First-principles data

[GGA-PBEsol] Al diffusion along the Σ5 (001) twist GB in fcc Cu (remark: the same calculation in r2SCAN missed its lab check; may depend on the cell's width): relative energy of the Al interstitial or interstitialcy, referenced to the most stable Al state there = 0.63 eV